{"compound": "Li4BeAl6SiO8N4", "space_group": "Pmn21", "method": "r2SCAN+rVV10", "shear modulus μ [GPa]": 79, "modulus of elasticity [GPa]": 199}
{"compound": "Al1 C1 K1 S6 Si3", "space_group": "R3m", "method": "r2SCAN+rVV10", "shear modulus μ [GPa]": 54, "modulus of elasticity [GPa]": 131}
{"compound": "Al1 Cs1 La8 O40 Ta8 Ti3", "space_group": "P-1", "method": "DFT-r2SCAN", "shear modulus μ [GPa]": 28, "modulus of elasticity [GPa]": 66}
{"compound": "Ru1 Si1 Sr1", "space_group": "P4/nmm", "method": "DFT-PBEsol", "shear modulus μ [GPa]": 30, "modulus of elasticity [GPa]": 70}
{"compound": "Al1 Co2 Ge1 Ta2", "space_group": "P-4m2", "method": "DFT-r2SCAN", "shear modulus μ [GPa]": 71, "modulus of elasticity [GPa]": 190}
{"compound": "Eu1 O19 Ta7", "space_group": "P-6c2", "method": "DFT-r2SCAN", "shear modulus μ [GPa]": 49, "modulus of elasticity [GPa]": 135}
{"compound": "As4 Br2 F4 Ir4 Sr5", "space_group": "I4mm", "method": "r2SCAN+rVV10", "shear modulus μ [GPa]": 36, "modulus of elasticity [GPa]": 92}
{"compound": "Mn4 N5 Sc1", "space_group": "R-3m", "method": "DFT-r2SCAN", "shear modulus μ [GPa]": 109, "modulus of elasticity [GPa]": 276}